Computed values

ωB97M-V//r²SCAN+rVV10 run on hydrogen-terminated (100) surface of Si0.5Ge0.5 (2×1 reconstruction, one H per dimer atom), reaction Si-H* + AlMe3 → Si-AlMe2* + CH4 (ligand exchange on a hydrogen-ended surface), 1.22 nm² simulation cell (remark: not checked against measurements; one random arrangement of the alloy) finished: adsorption energy of the reactant before it reacts (negative values mean binding) = -0.57 eV, ΔE_rxn from the separated reactants to the separated products = -0.63 eV, reaction energy from separated reactants to adsorbed products, before desorption = -0.87 eV, energy of desorption of the gaseous product = 0.25 eV